Computed values

When a scandium-on-tantalum substitution (ScTa) in S4TaW (space group P-3m1) (on 1 of 6 sublattice sites) is calculated with PET-OMAD-S (machine-learned potential) (remark: doubtful: it includes the strain energy of another functional's geometry), the substitution energy is -0.09 eV.

When S substituting for Br in Th2N2BrCl (space group P21/m) (1 in 4) is calculated with DFT-PBEsol, the substitution energy is 1.95 eV.

When an aluminum-on-germanium substitution (AlGe) in Ge2N8SiSn3 (space group Imm2) (on 1 of 4 sublattice sites) is calculated with DFT (r2SCAN), the substitution energy is -1.74 eV.

When copper at a substitutional site (CuFe) in Fe (space group I4/mmm) (on 1 of 32 sublattice sites) is calculated with MACE-MPA-0 (machine-learned potential) (remark: doubtful), the substitution energy is 0.45 eV.

When Pb substituting for Al in Cu2InAlO4 (space group P-3m1) (1 in 4) is calculated with DFT-PBE, the substitution energy is 5.20 eV.

When a tin-on-aluminum substitution (SnAl) in AlGaO3 (space group R32) (on 1 of 8 sublattice sites) is calculated with DFT-PBE, the substitution energy is 6.10 eV.

When Si substituting for Al (site 2 of 2) in TiNbRu4Al2 (space group P4/mmm) (1 in 8) is calculated with PET-OMat-S (machine-learned potential), the substitution energy is -0.48 eV.

We ran DFT-PBE on a silicon-on-aluminum substitution (SiAl) (4-fold site) in Al2NP (space group R3m) (on 1 of 26 sublattice sites) (remark: doubtful) and found that its substitution energy is 0.19 eV.

When V substituting for Zr in ZrPtS2Se2 (space group P3m1) (1 in 4) is calculated with rev-vdW-DF2, the substitution energy is 2.52 eV.

We ran DFT-PBEsol on a sulfur-on-nitrogen substitution (SN) (site 2 of 8) in Ge3N8Si2Ti (space group Pm) (on 1 of 24 sublattice sites) and found that its substitution energy is 2.46 eV.

When a palladium-on-copper substitution (PdCu) in θ-Al2Cu (on 1 of 8 sublattice sites) is calculated with DFT-PBE (remark: doubtful: it includes the strain energy of another functional's geometry), the substitution energy is -1.09 eV.

We ran DFT-PBE on a tungsten-on-tantalum substitution (WTa) in Si4TaTi (space group C2) (on 1 of 5 sublattice sites) (remark: doubtful: it includes the strain energy of another functional's geometry) and found that its substitution energy is 1.24 eV.

When an arsenic-on-sulfur substitution (AsS) in Cu2S (space group Cmcm) (on 1 of 8 sublattice sites) is calculated with DFT (r2SCAN), the substitution energy is 1.17 eV.

When an antimony-on-germanium substitution (SbGe) (next to 1 Ge and 3 Si) in GeSi2 (space group P1) (on 1 of 8 sublattice sites) is calculated with DFT-PBE (remark: doubtful: it includes the strain energy of another functional's geometry), the substitution energy is 0.92 eV.

When a copper-on-iridium substitution (CuIr) in IrZr2 (space group I4/mcm) (on 1 of 8 sublattice sites) is calculated with DFT (r2SCAN), the substitution energy is 2.02 eV.

When a nitrogen-on-carbon substitution (NC) in AlCOSc (space group R-3m) (on 1 of 8 sublattice sites) is calculated with DFT (r2SCAN), the substitution energy is -1.92 eV.

When a zinc-on-cobalt substitution (ZnCo) in CaF2-type CoSi2 (on 1 of 8 sublattice sites) is calculated with LAK (remark: doubtful: it includes the strain energy of another functional's geometry), the substitution energy is 1.85 eV.

We ran DFT (r2SCAN) on Zr substituting for Ti in α-Ti (space group P63/mmc) (1 in 36) and found that its substitution energy is 0.24 eV.

We ran PET-MAD-S 1.6 (machine-learned potential) on a scandium-on-titanium substitution (ScTi) in CTaTi (space group Imma) (on 1 of 8 sublattice sites) and found that its substitution energy is 0.54 eV.

When an aluminum-on-cadmium substitution (AlCd) in chalcopyrite CdSb2Sn (doped at 1 in 8, biaxially strained by +0.75% in the (001) plane) is calculated with DFT (r2SCAN) (remark: doubtful: it includes the strain energy of another functional's geometry), the substitution energy is 0.15 eV.

When a selenium-on-chlorine substitution (SeCl) (6-fold site) in Ag6Cl8Mg (space group I4/mmm) (on 1 of 16 sublattice sites) is calculated with MS2 (remark: doubtful: it includes the strain energy of another functional's geometry), the substitution energy is 1.18 eV.

We ran DFT-PBEsol on a cadmium-on-gallium substitution (CdGa) in AlGaIn2O6 (space group R3) (on 1 of 4 sublattice sites) and found that its substitution energy is 4.08 eV.

When an aluminum-on-nickel substitution (Al_{Ni}) (site 2 of 3) in Co4Ni3Si4V (space group Pm) (on 1 of 6 sublattice sites) is calculated with DFT (r2SCAN) (remark: doubtful: it includes the strain energy of another functional's geometry), the substitution energy is 0.50 eV.

When Si substituting for P (next to 3 Al and 1 Ga) in Ga2AlP3 (space group P63mc) (1 in 18) is calculated with PET-OMat-S+D3(BJ) (machine-learned potential), the substitution energy is 2.25 eV.